Crystal & Case & Functional & Remark & Result \\
\hline
the reaction Ni(dmap)* → Ni* + dmap* on Al/Ni-terminated NiAl(110) precovered with 5.3 Al(CH3) per nm² & 0.94 nm² cell, dmap: 1-dimethylamino-2-propoxide & harmonic transition-state theory on r2SCAN+rVV10//rev-vdW-DF2 & the same calculation in rev-vdW-DF2 missed its lab check on clean surfaces' barriers; the saddle has no imaginary mode on a rigid slab; a lower path may have been missed; DFT didn't follow the whole path & log10 of the forward rate constant in s⁻¹ (200 °C) 6.9; log10 of the forward rate constant in s⁻¹ (300 °C) 8.0; log10 of the forward rate constant in s⁻¹ (400 °C) 8.7 \\
amorphous In-Ga-Zn-O (In:Ga:Zn = 1:2:1) & O atom (bonded to 2 Ga and 1 Zn; 3.76 Å from the defect) at interstitial H (charge +1; as a hydroxyl; nearest metals Zn at 2.4 Å, Ga at 2.4 Å, In at 2.6 Å, In at 2.6 Å and In at 2.7 Å) & DFT-r2SCAN & such values missed their lab check; a learned potential made the glass & quadrupole coupling C_Q of ¹⁷O 6.41 MHz; field-gradient asymmetry η 0.43 \\
SiH3(NiPr2) adsorbed at the a-HfO2 surface with an F density of 6.7 per nm² & molecular adsorption, coverage 0.84 nm⁻² & r2SCAN+rVV10 & not checked against measurements; one small patch, and a learned potential made the glass; the surface is metastable, as it has a lower form & adsorption energy (negative if bound) -1.21 eV \\
a-InGaZnO4 with 6.9 surface OH sites per nm² & band of the skeletal bend at C bonded to three C and N (mixed with the rock of CH3 bonded to C; the highest in wavenumber of 3 such; one mode per cell) at the reacting site before the step O-SiH2(NHtBu)* + H2O → O-SiH2(OH)* + tBuNH2 (earlier: SiH2(NHtBu)2 binds at O-H and loses NHtBu as tBuNH2), 1.2 nm² surface cell & DFT-PBEsol & not checked against measurements; one small patch, and a learned potential made the glass; rough, from few k-points & infrared intensity (per cell, summed over both in-plane directions) 6.6 km/mol \\
reaction SiCl* → Cl* + Si* on Ru/Si-terminated CsCl-type RuSi(110) precovered with 6.2 P per nm² & supercell area of 0.97 nm² & optB88-vdW//rev-vdW-DF2 & the same calculation in rev-vdW-DF2 missed its lab check on clean surfaces' barriers; the surface itself rearranges; the barrier may be too high, as the path starts above the reactants' lowest state & reverse activation barrier from the separately adsorbed products 0.05 eV \\
erbium-doped TiO2 anatase (2 Er in place of titanium and 1 vacant oxygen site in 8 formula units) & stress-free P1 structure, lowest-energy arrangement identified, parent anatase axes, a ≤ b & DFT (LDA) & not checked against measurements; the anatase cell is probably only metastable; includes local shifts around the defects & mean polar displacement of Ti along b 0.191 Å; mean polar displacement of Ti along c 0.090 Å; ionic polarization from formal charges 30.3 μC/cm² \\
one Br atom on free-standing graphene with a single C vacancy whose 3 rim atoms are replaced by N & - & r2SCAN+rVV10 & barely checked against measurements & binding energy (at its deepest site, against the free atom, positive if bound) 1.00 eV; energy relative to ½ Br2 (at its deepest site) 0.16 eV; energy relative to an adatom on the pristine sheet (at its deepest site) -0.26 eV \\
reaction Ru(CH3C(O)CHC(CH2)O)(acac)2* → Ru(acac)2* + CH3C(O)CHC(CH2)O* on Al/Ru-terminated RuAl(110) & acac: acetylacetonate & optB88-vdW//rev-vdW-DF2 & this method puts whole depositions too far uphill & reaction energy (each species adsorbed separately) -0.55 eV \\